Computed values

According to DFT (r2SCAN), Ba4Y2Cu6NiO15 in Amm2, no. 38 has a magnetization M of 0.0 μB/atom. According to DFT (r2SCAN), post-perovskite magnesium metagermanate has a volumetric mass density of 5.29 g/cm³, an E_hull (compound itself excluded from the hull) of 135 meV atom⁻¹ and a cohesive energy (E_coh) of 5.01 eV per atom. When MgGeO3 (ilmenite, R-3) is measured, the density is 4.97 g/cm³. At the r2SCAN+rVV10 level, Cd2Ge2AsP3 in C2 shows a shear elastic modulus of 37 GPa and a Young's modulus of 94 GPa. According to a hydrogen-like model (on r2SCAN's band mass), a Na interstitial defect in Sr4Ti3O10 in I4/mmm, no. 139 (remark: a hydrogen-like estimate) has a donor ionization energy of 0.00 eV and a deepest defect level measured from the nearest band edge of 0.00 eV. According to DFT (r2SCAN), a B interstitial defect in Ta2V3C4 in C2/m, no. 12 has an interstitial boron binding energy of -0.03 eV, a volume occupied by a single inserted B atom of 6.8 Å³ and a change in the cell's net magnetic moment due to a single boron interstitial of 0.00 μB. At the r2SCAN+rVV10 level, SrZrSiO5 in C2/c shows a shear elastic modulus of 49 GPa and a Young's modulus of 130 GPa. According to rev-vdW-DF2, Sr2LaN2 in R-3m, no. 166 has a magnetization M of 0.0 μB/atom. At the HSE06+D3 level, SrSb2F12 in P-4m2, no. 115 shows a calculated E_g^dir of 7.71 eV, a calculated E_gap with SO coupling of 7.67 eV, a volumetric mass density of 3.65 g/cm³ and an E_hull (compound itself excluded from the hull) of 52 meV atom⁻¹.